At the ωB97X-D3(BJ) level, the transition state of the gas-phase ligand exchange SiH3N(CH3)2 + BBr3 → SiH2BrN(CH3)2 + BHBr2 (singlet path) shows a forming B–H bond length of 1.24 Å and a forming-bond B-H Mayer BO of 0.69.